Computed values

* La$_{2}$Cu$_{4}$Ga$_{3}$Sn (space group P$\bar{4}$m2, tetragonal): DFT (r2SCAN) formation energy -0.5 eV per atom